crystal; symmetry; functional; density of states within about 0.2 eV of the Fermi level [states/eV per atom]; spin polarisation near the Fermi level [%]; largest spin moment on one atom [μB]
Sr2TiMnTe6; P-3m1; PBEsol; 0.586; 14.14; 3.116